DFT results

r²SCAN with semicore states predicts that an In atom (bonded to 6 O at 2.07 to 2.26 Å) in amorphous-phase In₂O₃ (defect-free quenched configuration #6) (remark: such values missed their lab check, which had only other elements; a learned potential made the glass) has a ¹¹⁵In NQCC (C_Q) of -218 MHz.
LAK on r²SCAN geometries predicts that an In atom (bonded to 5 O; 3.87 Å from the defect) at an O vacancy holding one H (charge +1; as H on metal; the missing O was bonded to 3 In; nearest metals In at 2.0 Å, In at 2.3 Å, In at 2.3 Å, Zn at 3.0 Å and In at 3.4 Å) in amorphous In-Zn oxide (In:Zn = 5:1) (remark: such values missed their lab check, which had only other elements; a learned potential made the glass) has a ¹¹⁵In NQCC (C_Q) of 166 MHz.
LAK on r²SCAN geometries gives an In atom (bonded to 6 O; 3.29 Å from the defect) at an O vacancy (charge +2; the missing O was bonded to 3 In and 1 Zn; nearest metals Zn at 2.0 Å, In at 2.4 Å, In at 2.5 Å, In at 2.6 Å and In at 3.3 Å) in amorphous In-Zn-O with In:Zn = 2:1 (remark: such values missed their lab check, which had only other elements; a learned potential made the glass) a ¹¹⁵In NQCC (C_Q) of -94 MHz.
LAK on r²SCAN geometries gives an In atom (bonded to 6 O at 2.10 to 2.34 Å) in amorphous indium gallium zinc oxide with an atomic ratio of In:Ga:Zn = 3:2:1 (defect-free quenched configuration #4) (remark: such values missed their lab check, which had only other elements; a learned potential made the glass) a ¹¹⁵In NQCC (C_Q) of 181 MHz.
DFT-r2SCAN predicts that an In atom (bonded to 6 O; 3.80 Å from the defect) at an O vacancy with one H 3.2 Å away (charge -1; as H on metal; the missing O was bonded to 1 In, 1 Ga and 1 Zn; the metals nearest to the vacant site are In at 1.7 Å, In at 2.0 Å, In at 2.3 Å, Zn at 2.3 Å and Zn at 3.7 Å) in amorphous In-Ga-Zn oxide (In:Ga:Zn = 5:1:6) (remark: such values missed their lab check, which had only other elements; a learned potential made the glass; the structure isn't a minimum in HSE06; metals trap two of the electrons, and in HSE06 such forms are almost never as stable as charge +1; the sign means little, as η is near 1) has a ¹¹⁵In NQCC (C_Q) of 116 MHz and an EFG asymmetry parameter η of 0.98.
HSE06 on r²SCAN geometries predicts that an In atom (bonded to 5 O; 3.27 Å from the defect) at an O vacancy (charge +2; the missing O was bonded to 1 In, 1 Ga and 1 Zn; nearest metals Zn at 1.8 Å, Ga at 2.0 Å, In at 2.6 Å, In at 3.3 Å and In at 3.4 Å) in amorphous indium gallium zinc oxide with an atomic ratio of In:Ga:Zn = 3:1:2 (remark: such values missed their lab check, which had only other elements; a learned potential made the glass; the structure isn't a minimum in HSE06) has a ¹¹⁵In NQCC (C_Q) of 113 MHz.
HSE06 on r²SCAN geometries predicts that an In atom (bonded to 6 O; 2.61 Å from the defect) at interstitial H (charge -1; as a hydroxyl; nearest metals In at 2.6 Å, In at 2.6 Å, In at 2.7 Å, In at 2.7 Å and In at 3.1 Å) in amorphous In-Ga-O with In:Ga = 3:1 (remark: such values missed their lab check, which had only other elements; a learned potential made the glass; metals trap two of the electrons, and in HSE06 such forms are almost never as stable as charge +1; includes a lasting rearrangement of the glass) has a ¹¹⁵In NQCC (C_Q) of -70 MHz.
DFT-r2SCAN gives an In atom (bonded to 5 O; 3.75 Å from the defect) at an O vacancy with one H 3.6 Å away (charge -1; as H on metal; the missing O was bonded to 1 In, 2 Ga and 1 Zn; the metals nearest to the vacant site are Ga at 1.3 Å, In at 1.7 Å, Zn at 2.7 Å, Ga at 3.1 Å and Zn at 3.3 Å) in amorphous In-Ga-Zn oxide (In:Ga:Zn = 2:1:3) (remark: such values missed their lab check, which had only other elements; a learned potential made the glass; metals trap two of the electrons, and in HSE06 such forms are almost never as stable as charge +1) a ¹¹⁵In NQCC (C_Q) of -168 MHz and an EFG asymmetry parameter η of 0.83.
LAK on r²SCAN geometries predicts that an In atom (bonded to 6 O; 3.39 Å from the defect) at an O vacancy (charge 0; the missing O was bonded to 1 In and 2 Ga; nearest metals In at 1.5 Å, Ga at 1.6 Å, Ga at 2.4 Å, Zn at 2.7 Å and In at 3.4 Å) in amorphous In-Ga-Zn oxide (In:Ga:Zn = 3:1:1) (remark: such values missed their lab check, which had only other elements; a learned potential made the glass) has a ¹¹⁵In NQCC (C_Q) of 159 MHz.
LAK on r²SCAN geometries predicts that an In atom (bonded to 6 O; 3.90 Å from the defect) at an O vacancy (charge 0; the missing O was bonded to 4 In; nearest metals In at 1.4 Å, In at 2.1 Å, In at 2.2 Å, In at 2.5 Å and In at 3.8 Å) in amorphous indium gallium zinc oxide with an atomic ratio of In:Ga:Zn = 10:1:1 (remark: such values missed their lab check, which had only other elements; a learned potential made the glass; it may ionize in a larger cell) has a ¹¹⁵In NQCC (C_Q) of -190 MHz.
LAK on r²SCAN geometries gives an In atom (bonded to 5 O at 2.10 to 2.22 Å) (the higher in coupling of 2 such) in amorphous In-Zn oxide (In:Zn = 1:1) (defect-free, quenched sample 7) (remark: such values missed their lab check, which had only other elements; a learned potential made the glass) a ¹¹⁵In NQCC (C_Q) of 226 MHz.
HSE06 on r²SCAN geometries predicts that an In atom (bonded to 6 O; to 7 O without the defect; 2.41 Å from the defect) at an O vacancy holding two H (charge +2; as one H on metal and a hydroxyl; the missing O was bonded to 1 In and 2 Ga; nearest metals Ga at 2.0 Å, Ga at 2.1 Å, In at 2.4 Å, In at 3.0 Å and Ga at 3.7 Å) in amorphous In-Ga-O with In:Ga = 2:1 (remark: such values missed their lab check, which had only other elements; a learned potential made the glass) has a ¹¹⁵In NQCC (C_Q) of -114 MHz.